the first transition state in the aqueous oxidation of the In-As bond of In(OH)2(H2O)-AsH2 (a cluster model of InAs) by H2O2 with H3O⁺, 3 further explicit waters, etchant at 1 mol/L, its parts already together, multistep oxidation; at this point: As-O forms and O-O breaks | B3LYP-D4/C-PCM | In–As(leaving group) distance: 2.617 Å | imaginary frequency magnitude: 514 cm^-1